Simulation summary

r2SCAN meta-GGA gives NbV$_{3}$Ru$_{6}$ in P2$_{1}$/m, No. 11 a formation energy of -0.28 eV/atom.
r2SCAN meta-GGA gives VSbO$_{4}$ in Pnna, No. 52 a formation energy of -2.06 eV/atom.
r²SCAN+rVV10 gives C$_{10}$H$_{12}$AgF$_{4}$N$_{2}$NbO$_{3}$ in Cmme, No. 67 a formation energy of -0.76 eV/atom.
r2SCAN meta-GGA predicts that Mg$_{16}$Al$_{12}$Si in Cm, No. 8 has a formation energy of 0.00 eV/atom.
r2SCAN meta-GGA gives BaPdPtAl$_{5}$ in Imm2, No. 44 a formation energy of -0.75 eV/atom.
r²SCAN+rVV10 gives FeTaSe3 in P21/m a formation energy of -0.70 eV/atom.
r2SCAN meta-GGA predicts that NiPd$_{4}$Au$_{2}$ in Cmmm, No. 65 has a formation energy of -0.03 eV/atom.
r2SCAN meta-GGA gives Th3VN6 in Cmc21 a formation energy of -1.61 eV/atom.
r²SCAN+rVV10 predicts that SnGe$_{2}$Te$_{3}$ in P$\bar{3}$m1, No. 164 has a formation energy of -0.10 eV/atom.
r2SCAN meta-GGA predicts that La$_{2}$Ni$_{3}$CuSi$_{4}$ in P$\bar{4}$m2, No. 115 has a formation energy of -0.73 eV/atom.
r2SCAN meta-GGA predicts that ScIrZn$_{4}$ in F$\bar{4}$3m, No. 216 has a formation energy of -0.52 eV/atom.
r²SCAN+rVV10 gives Ba$_{2}$Sc$_{2}$Si$_{2}$O in I4/mmm, No. 139 a formation energy of -1.45 eV/atom.
r2SCAN meta-GGA predicts that YZrCu$_{4}$ in P4/mmm, No. 123 has a formation energy of -0.13 eV/atom.
r2SCAN meta-GGA gives V5Fe4P4 in I4/m a formation energy of -0.64 eV/atom.
r2SCAN meta-GGA predicts that Ce5ThN6 in C2/m has a formation energy of -1.72 eV/atom.
r2SCAN meta-GGA predicts that Sc6Rh2Sn in Immm has a formation energy of -0.69 eV/atom.
r2SCAN meta-GGA predicts that Y$_{3}$Rh$_{2}$Ir in P$\bar{3}$m1, No. 164 has a formation energy of -0.89 eV/atom.
r2SCAN meta-GGA gives La3Pt4Au2 in C2/m a formation energy of -1.02 eV/atom.
r2SCAN meta-GGA gives Be2InO2(PO4) in C2/c a formation energy of -2.46 eV/atom.
r2SCAN meta-GGA predicts that La$_{2}$MgIr$_{2}$ in P4/mbm, No. 127 has a formation energy of -0.61 eV/atom.
r2SCAN meta-GGA predicts that RbKHF in R3m, No. 160 has a formation energy of -1.58 eV/atom.
r2SCAN meta-GGA gives Pt2Cu3Zn8 in C2/m a formation energy of -0.20 eV/atom.
r2SCAN meta-GGA gives Ti$_{4}$V in P$\bar{1}$, No. 2 a formation energy of 0.07 eV/atom.
r2SCAN meta-GGA predicts that Co$_{5}$Si in P4/mmm, No. 123 has a formation energy of -0.10 eV/atom.
r2SCAN meta-GGA gives Ni3Zn2Al in P4/mmm a formation energy of -0.39 eV/atom.
r²SCAN+rVV10 gives Sr$_{3}$AsBrCl$_{2}$ in P4/mmm, No. 123 a formation energy of -2.29 eV/atom.
r2SCAN meta-GGA gives Ag$_{2}$Au$_{5}$Al$_{2}$ in C2/m, No. 12 a formation energy of -0.21 eV/atom.
r2SCAN meta-GGA gives VMnRu$_{2}$ in P4/mmm, No. 123 a formation energy of -0.28 eV/atom.
r2SCAN meta-GGA gives ZrZn$_{2}$Ge$_{2}$ in Cmcm, No. 63 a formation energy of -0.35 eV/atom.
r2SCAN meta-GGA gives benitoite-type KCdP$_{3}$O$_{9}$ a formation energy of -2.28 eV/atom.
r2SCAN meta-GGA gives Ni$_{2}$RhIr in I$\bar{4}$m2, No. 119 a formation energy of 0.01 eV/atom.
r²SCAN+rVV10 predicts that C$_{13}$H$_{13}$NO$_{4}$ in P$\bar{1}$, No. 2 has a formation energy of -0.31 eV/atom.